First-principles data

| Formula | Symmetry | System | Functional | Energy of the first S K-edge peak below the conduction band minimum (BSE) [eV] | Linear dichroism in S K-edge XAS [Mb] |
|---|---|---|---|---|---|
| In3AsS2 | Pmn21 | element: S | BSE on r²SCAN | -0.4 | 0.12 |
| calcium lanthanum gallium sulfide CaLaGa$_{3}$S$_{7}$ | P2$_{1}$ | element: S, site: S3 | BSE on r²SCAN | 0.2 | 0.15 |
| MgCu$_{2}$SiSe$_{2}$S$_{2}$ | Pmn2$_{1}$ | element: S | BSE on r²SCAN | -0.9 | 0.17 |
| holmium magnesium sulfide Ho$_{4}$MgS$_{7}$ | Cm | element: S, site: S7 | BSE on r²SCAN | -4.6 | 0.15 |